Simulation summary

formula; theory; nearest-neighbour distance to Os at the saddle point for the most facile hop [angstrom]; hTS of the easiest hop (zero at the clean surface's outermost atom) [angstrom]; QTAIM (Bader) charge at the saddle point of the lowest-barrier hop [e]; magnitude of the Hirshfeld atomic spin population N↑ − N↓ of the adatom at the easiest hop's saddle point [μ_B]
indium adatom on osmium (0001); r2SCAN+rVV10; 2.77; 2.38; 0.46; 0.00